Calculated properties

Compound	Space group	Case	Method	Remark	Result
hydroxylated w-ZnO(0001) with a bridging OH coverage of 5.6 nm⁻²	-	N atom (bonded to 2 C and Hf; one of 2 alike) of intact adsorbed HfCp(NMe2)3, areal coverage of 0.92 per square nanometer	r2SCAN ΔSCF on r2SCAN+rVV10 geometries	not checked against measurements; the slab has an unscreened polarization field; partly dissociated, with a bond stretched by over 18%; a bond of the surface opens	core-level N 1s binding-energy shift (relative to N bonded to 2 C and Hf in gaseous HfCp(NMe2)3, a mean over 3 such atoms) -2.98 eV; initial-state part of the N 1s shift (relative to N bonded to 2 C and Hf in gaseous HfCp(NMe2)3, a mean over 3 such atoms) -2.03 eV; final-state (screening) part of the N 1s shift (relative to N bonded to 2 C and Hf in gaseous HfCp(NMe2)3, a mean over 3 such atoms) -0.95 eV
MgSe2Zn	P-4m2	Ru interstitial, atomically ordered alloy, growth limit most favourable to defect formation, ruthenium chemical potential of 0 eV measured from the element	r2SCAN+rVV10 with HSE06 band edges	a lower state may be missing; not checked against measurements	formation energy with Fermi level at valence band top (charge +2) 0.57 eV; formation energy with Fermi level at valence band top (charge +1) 1.78 eV; formation energy with Fermi level at valence band top (charge 0) 3.67 eV; formation energy with Fermi level at valence band top (charge -1) 6.56 eV; formation energy with Fermi level in mid gap 3.25 eV
Si3H8* dissociation to SiH3SiH2SiH2* + H* on the (111) face of Si-terminated CoSi2 carrying 3.4 acetylacetonate per nm²	-	1.49 nm² cell, acac: acetylacetonate	optB88-vdW//rev-vdW-DF2	the same calculation in rev-vdW-DF2 missed its lab check on clean surfaces' barriers; the layer has a lower arrangement that the search missed	activation barrier from the adsorbed reactant 1.48 eV; energy of the transition state relative to the gas-phase reactant 0.97 eV
amorphous sp²-BN	-	reaction B-N + HBr → B-Br + H-N of one molecule with one B-N bond, single representative site, originally r(B–N) = 1.48 Å, 3 N on the target B, 3 B on the leaving N, angles to the bond 105°/108°, molecule alongside prior to reaction	r2SCAN+rVV10	the glass is a bond-switching model	distance from the attacked B to the leaving N 1.48 Å; distance from the attacked B to the molecule's Br 3.77 Å; distance from the molecule's Br to the transferred H 1.45 Å; distance from the leaving N to the transferred H 4.53 Å
HfO4Zr	Cmmm	Pt atom occupying a Zr lattice site, each chemical potential set to the energy per atom of the pure element	HSE06	a hybrid suits this metal reservoir poorly; not checked against measurements	formation energy with Fermi level at valence band top (charge -2) 16.45 eV; formation energy with Fermi level at valence band top (charge -4) 24.43 eV
Pt diffusion along the coincidence interface between Cu (111) and the N-terminated (0001) face of WC-type TaN	-	4:3 coincidence cell, rotation angle 30°, TaN strained by -0.6% and -0.6%	r2SCAN	this method missed its lab check; an idealized interface	activation energy including any defect formation (along [-101]) 1.99 eV; activation energy including any defect formation (along [1-21]) 1.99 eV; activation energy in the easiest direction minus the bulk's -0.32 eV; activation energy in the easiest direction minus the bulk's, plus the segregation energy -0.33 eV
Rh	Fm-3m	Ti-Ti pair (Ti on Rh's site), 108 atoms in the defect-free supercell	PBEsol on rescaled r2SCAN geometries	the same calculation in r2SCAN missed its lab check on indium's pairs in Cu and Ag; the interaction reaches far, so further shells and periodic images may matter	binding energy (of the most stable configuration found, positive if they attract) -0.070 eV
HfO2	Pca21	Zr atom occupying a Hf lattice site neighboring a C atom occupying an O lattice site, charge +1, spin 1/2, on the O site with 4 Hf at a mean 2.18 Å, about C1 symmetry, nucleus: Hf with 6 O at 2.05 to 2.24 Å and 1 C at 2.36 Å, 2.36 Å from the atom with the most spin	DD-PBE0 on HSE06 geometries	the electron may be partly the host's own	net spin on the atom (in its Voronoi cell) 0.054 electrons
zircon-type O4SiZr	-	Ru interstitial	HSE06	a lower state may be missing; a charge may not be stable; the carriers may be the host's own; this method missed its lab check	highest stable charge 5 e
TiN(001)/a-HfO2/TiN(001) MIM structure	-	Ti atom (bonded to 5 N at 2.03 to 2.12 Å; 2.2 Å from the defect's centre; 2.1 Å into the electrode from the electrode's other outer plane) at an N vacancy (4.2 Å into the electrode from the electrode's outer plane) in a stack	PBEsol ΔSCF on r2SCAN geometries	atoms' shifts narrowly missed their lab check; one small model of the interface; the stack has a lower, rebuilt form	core-level Ti 2p3/2 binding energy (from the Fermi level, calibrated to one measured line) 455.22 eV; core-level Ti 2p binding-energy shift (relative to the mean line inside the electrode without the defect) -0.39 eV; initial-state part of the Ti 2p shift (relative to the mean line inside the electrode without the defect) -0.43 eV; final-state (screening) part of the Ti 2p shift (relative to the mean line inside the electrode without the defect) 0.04 eV
(0001)-oriented β-Si3N4 with 6.0 NH2 and 6.0 NH surface species per nm²	-	band of the Si-N stretch of NH2 bonded to Si (mixed with the bend of NH bonded to two Si; motion of the slab's own bonds; 2 modes per cell) at the reacting site after the step N-HfCl3* + NH3 → N-HfCl2(NH2)* + HCl (earlier: HfCl4 binds at N-H and loses Cl as HCl), cell covering 1.5 square nanometres	r2SCAN+rVV10	not checked against measurements; the product may have lower forms	infrared intensity (per cell, field normal to the surface) 7.4 km/mol
the reaction CH3CH2OH* → CH2CH2OH* + H* on Ir(111) precovered with 1.9 (Cp) per nm²	-	1.61 nm² cell	rev-vdW-DF2	this method missed its lab check on clean surfaces' barriers; the layer has a lower arrangement that the search missed; it binds differently on the clean surface; the clean surface's cell may differ in width	energy of the transition state less that on the clean surface, both relative to the gas 0.31 eV
the reaction Ru(tmm)(CO)3* → Ru(tmm)(CO)2* + CO* on Ru(10-15) precovered with 8.9 CO per nm²	-	1.69 nm² cell, tmm: trimethylenemethane	RPBE//rev-vdW-DF2	an adsorbed state may be short-lived; the reactant is unbound in this method, so this means little	activation barrier from the adsorbed reactant 0.36 eV
pristine p(2×2)-reconstructed Ge(100) with buckled dimers	-	surface Ge atom (bonded to 3 Ge, and to Si of the adsorbate; 0.5 Å below the adsorbate-free surface's top heavy atom) beside reacted Si2Cl6 (split into Cl5Si2 (on Ge) and Cl (on Ge)), areal coverage of 0.78 per square nanometer	PBEsol ΔSCF on r2SCAN+rVV10 geometries	its lab check passed, but had no case like this; a 3p hole stands in for the 3d one; other products may be lower	core-level Ge 3d5/2 binding energy (from the vacuum level of the adsorbate-free surface, calibrated to one measured line) 33.95 eV; core-level Ge 3d5/2 binding-energy shift (relative to the substrate's own line) 0.13 eV
reactant adduct in the vapor-phase protolysis step In(OH)F2 + H2O → In(OH)2F + HF	-	singlet state	ωB97M-V//ωB97X-D3(BJ)	not checked against measurements	enthalpy at 298 K relative to the separated reactants -87.8 kJ/mol
wurtzite GaN	P63mc	Sn atom occupying a Ga lattice site neighboring a Cd atom occupying a Ga lattice site, charge 0, atom: Sn with 4 N at 2.01 to 2.05 Å, part of the defect	HSE06 ΔSCF on r2SCAN geometries	such values missed their lab check, which had only other elements	core-level Sn 3d binding-energy shift (relative to Sn on Ga's site at charge +1) -0.50 eV
Al2O3 on Si(001)	-	Si dangling bond (backed by three Si) with P in place of the Si (charge 0; 0.7 Å into the Si from the interface; nearest its centre are P at 0.0 Å, Si at 2.3 Å and Si at 2.3 Å) in a stack	PBEsol on HSE06 geometries	atoms' shifts narrowly missed their lab check; one small model of the interface	initial-state O 1s binding-energy shift caused by the defect (one atom 3.4 Å from the defect's centre) -0.06 eV; initial-state Si 2p binding-energy shift caused by the defect (mean over 2 atoms 3.5 Å from the defect's centre) 0.01 eV; initial-state Si 2p binding-energy shift caused by the defect (one atom 3.8 Å from the defect's centre) 0.05 eV; initial-state Si 2p binding-energy shift caused by the defect (mean over 2 atoms 3.9 Å from the defect's centre) 0.02 eV; initial-state Si 2p binding-energy shift caused by the defect (one atom 4.0 Å from the defect's centre, the lower in value of 2 sorts there) 0.00 eV; initial-state Si 2p binding-energy shift caused by the defect (mean over 2 atoms 4.0 Å from the defect's centre, the higher in value of 2 sorts there) 0.08 eV
amorphous In-Ga-Zn oxide (In:Ga:Zn = 3:1:1)	-	O atom (bonded to 3 In and 1 Ga; 2.94 Å from the defect) at an O vacancy holding one H (charge -1; as H on metal; the missing O was bonded to 2 In and 2 Zn; nearest metals Zn at 1.9 Å, In at 2.2 Å, In at 2.3 Å, Zn at 2.3 Å and Zn at 3.0 Å)	r2SCAN	not checked against measurements; a learned potential made the glass; it may ionize in a larger cell; metals trap two of the electrons, and in HSE06 such forms are almost never as stable as charge +1; without the cell's charged background, about 0.2 eV higher per unit of positive charge; with the core hole its sign may differ	initial-state O 1s binding-energy shift (relative to its element's mean in the defect-free film) -0.08 eV; initial-state O 1s binding-energy shift (relative to the same atom without the defect) 0.06 eV
As4Cl2Cu4La5O4	I4/mmm	r2SCAN-relaxed structure	PBEsol	-	mean Fermi velocity 4.96 ×10⁵ m/s
Si4O5N2/Si(001) stack	-	Si atom (bonded to 1 F at 1.60 Å and 3 Si at 2.32 to 2.34 Å; bonded to the added F; 1.1 Å into the Si from the interface) at a Si dangling bond (backed by three Si, a model of the Pb1 centre) with added F (charge 0; 0.4 Å into the Si from the interface) in a stack	r2SCAN ΔSCF on HSE06 geometries	atoms' shifts narrowly missed their lab check; one small model of the interface; the frozen core made Si's shifts 12% too large in test molecules	core-level Si 2p binding-energy shift (relative to the mean line inside the Si without the defect) 0.98 eV
bilayer of H-WSTe (S-W-Te from the bottom) on H-WSTe (Te-W-S from the bottom) in AbA BcB stacking	-	atomic planes listed from the bottom, A/B/C for anions and a/b/c for cations	HSE06 on r2SCAN+rVV10 geometries	not checked against measurements	splitting of the top two valence bands at K 71 meV; mean electrostatic potential at the upper layer's atoms minus the lower's -70.2 mV
the gas-phase silylation Rh(hfac)(CO)2 + SiHCl3 → Rh(SiCl3)(CO)2 + Hhfac	-	Hhfac: hexafluoroacetylacetone (enol), hfac: hexafluoroacetylacetonate	ωB97X-D3(BJ)	an atom bridges the metal and another atom in the product	reaction entropy at 298 K and 1 bar 34.1 J/(mol K); zero-point contribution to the reaction enthalpy 3.3 kJ/mol
the reaction WCl6(g) + B2H6(g) → W(s) + 2 BCl3(g) + 3 H2(g)	-	-	ωB97M-V with measured sublimation enthalpies	this method missed its lab check	reaction enthalpy at 298 K -3.37 eV
α-cristobalite SiO2(101) surface with 4.9 single silanol groups per nm²	-	band of the B-O stretch of O bonded to B and Si (one mode per cell) at the reacting site after the step O-SiMe3* + BCl3 → O-BCl2* + SiMe3Cl (earlier: SiMe3(NMe2) binds at O-H and loses NMe2 as HNMe2), cell covering 1.6 square nanometres	r2SCAN+rVV10	the product may have lower forms	mean length of the stretching bonds 1.319 Å; Cartesian force constant between the bond's two atoms (along the bond) 37.9 eV/Å²
oxygen vacancy near the Al2O3/Ge(001) interface	-	d = 6.0 Å into a-Al2O3 from interface #1, Ge(001) (upper face)/Al2O3, site CN = 3 (to Al)	HSE06	one site in one model; shallow levels aren't counted; includes a wider rearrangement of the stack; a lower structure may be missing	stable charge across the gap of Ge 2 e
clean diamond C(100)(2×1), symmetric-dimer reconstruction	-	Cl atom (bonded to C of the surface) of reacted BCl3 (split into BCl2 (on C) and Cl (on C)), areal coverage of 0.99 per square nanometer	PBEsol ΔSCF on r2SCAN+rVV10 geometries	its lab check passed, but had no case like this; other products may be lower	core-level Cl 2p3/2 binding energy (from the vacuum level of the adsorbate-free surface, calibrated to one measured line) 205.15 eV
non-crystalline In–Ga–Zn oxide with [In]:[Ga]:[Zn] = 3:2:1	-	Zn atom (bonded to 4 O; 2.76 Å from the defect) at interstitial H (charge -1; as H on metal; nearest metals In at 1.8 Å, In at 2.2 Å, Zn at 2.8 Å, In at 3.2 Å and Ga at 3.4 Å)	r2SCAN	not checked against measurements; a learned potential made the glass; usually not the lowest form at this charge; without the cell's charged background, about 0.2 eV higher per unit of positive charge; with the core hole its sign may differ	initial-state Zn 1s binding-energy shift (relative to its element's mean in the defect-free film) -0.10 eV; initial-state Zn 1s binding-energy shift (relative to the same atom without the defect) 0.05 eV
a-Al2O3 functionalized with OH at 7.2 groups/nm²	-	C atom (in a molecule with no bond to the surface; bonded to 2 H, N and C; one of 2 alike) of intact adsorbed SiMe3(NEt2), areal coverage of 0.90 per square nanometer	HSE06 ΔSCF on r2SCAN+rVV10 geometries	its lab check passed, but had no case like this; one small patch, and a learned potential made the glass; the surface is metastable, as it has a lower form	core-level C 1s binding energy (from the vacuum level of the adsorbate-free surface, calibrated to one measured line) 290.78 eV
Zn_i in amorphous ZrB2	-	atom relaxed after insertion at the largest voids, unweighted mean over sites	PBEsol on r2SCAN geometries	the same calculation in r2SCAN missed its lab check; a learned potential made the glass; single hops understate the barrier to diffusion	barrier of the easiest single hop 1.93 eV; solution energy at the easiest hop's saddle (against bulk Zn) 2.35 eV
reaction NH2OH + GeH(OH)2(SiH3) → GeH(OH)2(ONH2) + SiH4 in aqueous solution	-	un-ionized molecules at 1 M in pure water, without explicit solvation	ωB97M-V/SMD//B3LYP-D4	checked against only a few measurements	Gibbs energy of reaction at 25 °C -30.0 kJ/mol; electronic energy of reaction -24.3 kJ/mol
wurtzite CdS (P6₃mc) in which 2.78% of the Cd sites hold Ga, a dopant density of 5.5×10²⁰ cm⁻³	-	periodically repeated neutral impurity, at the pure host's r2SCAN+rVV10 lattice constants, SOC not included	r2SCAN	the same calculation in HSE06 missed its lab check	rise of the absorption edge (undoped host with as many electrons in rigid bands) 1.090 eV; optical effective mass (undoped host with as many electrons in rigid bands) 0.375 m_e; unscreened plasma energy (undoped host with as many electrons in rigid bands) 1.43 eV
amorphous ternary oxide containing indium and zinc in a mole ratio of 5 to 1	-	In atom (bonded to 6 O; 2.78 Å from the defect) at interstitial H (charge +1; as a hydroxyl; nearest metals In at 2.5 Å, In at 2.6 Å, In at 2.7 Å, In at 2.8 Å and In at 3.2 Å)	HSE06 on r2SCAN geometries	such values missed their lab check, which had only other elements; a learned potential made the glass	quadrupole coupling C_Q of ¹¹⁵In 141 MHz